DFT results

## gamma-ZrH(1 0 1) slab (P42/mmc, no. 131), 10.9 Å thick layer
DFT-PBEsol results
calculated band gap E_g: 0.0 eV

## In3Ga5As8 (Cm)
HSE03 results
calculated band gap E_g: 0.7 eV

## LuNbO4 (P21)
HSE06@PBE results
calculated band gap E_g: 4.9 eV

## trigonal SnGe2SeTe2 (P3m1, no. 156)
DFT (LDA) results
calculated band gap E_g: 0.4 eV